DFT-HSE06 run on La4Se5S [Pm] finished: volume = 29.9 Å^3/atom
DFT-r2SCAN run on La6LuScO2 [Fm-3m, no. 225] finished: volume = 27.3 Å^3/atom
GW (G0W0@r2SCAN) run on CoNbO3 [R-3, no. 148] finished: calculated band gap E_g = 0.53 eV
r2SCAN+rVV10 run on 2H-MoTe2 [P63/mmc] finished: a-axis length = 3.542 Å, unit-cell edge length c = 14.18 Å, ρ = 7.568 g/cm^3, mean distance to the closest neighbouring atom = 2.721 Å, shortest Te–neighbor distance in the first coordination shell = 2.721 Å, maximum first-shell bond length around tellurium = 2.721 Å [experiment: a = 3.522 Å (2H (α)), density 7.7 g/cm³]